O vacancy with added NH near the interface of amorphous SiO2 on amorphous InGaZnO4, 0.3 Å from interface 1 on the amorphous SiO2 side
functional: HSE06
remark: one site in one model; a metastable level; the passivant doesn't stay bonded at the defect; includes a wider rearrangement of the stack; an unsure charge correction; this method missed its lab check
transition level above valence band of amorphous InGaZnO4 (+6/+5): 2.12 eV
transition level above valence band of amorphous InGaZnO4 (+5/+4): 0.27 eV
transition level above valence band of amorphous InGaZnO4 (+4/+3): 0.71 eV

C on O's site with added H near the interface of amorphous Al2O3 on amorphous InGaZnO4, 2.8 Å into the amorphous InGaZnO4 from interface 1
functional: HISS
remark: one site in one model; one charge is only metastable; the passivant doesn't stay bonded at the defect; includes a wider rearrangement of the stack; an unsure charge correction; its depth differs with its charge; the same calculation in HSE06 missed its lab check
transition level above valence band of amorphous InGaZnO4 (+5/+4): 4.61 eV

Al_Ga-F complex near the a-HfO2/a-InGaZnO4 interface, 1.0 Å from interface 1 on the amorphous InGaZnO4 side
functional: HISS
remark: one site in one model; the glass itself may hold the carrier; the passivant doesn't stay bonded at the defect; includes a wider rearrangement of the stack; involves a charge at which the stack's own anions bond to each other; the same calculation in HSE06 missed its lab check
transition level above valence band of amorphous InGaZnO4 (+1/-1): 2.62 eV